First-principles data

Task: estimate the DFT (PBEsol) result for a carbon atom occupying a sulfur lattice site in tungstenite (WS2) (P6_3/mmc, no. 194) (2H polytype, at the measured lattice, charge -1, C3v symmetry).
Answer: average C–W bond length over 3 bonds to the defect C 2.040 Å